Simulation summary

r2SCAN+rVV10 gives the ligand transfer F* + GaCl3 → Cl* + GaFCl2, which hands Cl to a top Al atom (originally bonded to 2 O and 2 F) on F-covered amorphous Al2O3 (7.2 F atoms/nm²) (1.11 nm^2 surface supercell) (remark: one patch of a glass that a learned potential made; the surface is metastable, as it has a lower form) a QTAIM charge of the reacting Al atom in the transition state of 2.58 e, a QTAIM charge of the reacting F atom in the transition state of -0.81 e, a QTAIM charge of the reacting Ga atom in the transition state of 1.82 e and a QTAIM charge of the reacting Cl atom in the transition state of -0.81 e.